First-principles data

Calculations on structurally amorphous Ti45Si30N25 (prepared by the melt-quenching technique) with DFT-PBEsol (remark: a learned potential made the glass) yield a typical distance from N to the nearest N of 2.70 Å, a typical distance from N to the nearest Si of 3.04 Å, a typical distance from N to the nearest Ti of 1.97 Å, a typical distance from Si to the nearest Si of 2.43 Å, a typical distance from Si to the nearest Ti of 2.54 Å and a typical distance from Ti to the nearest Ti of 2.80 Å.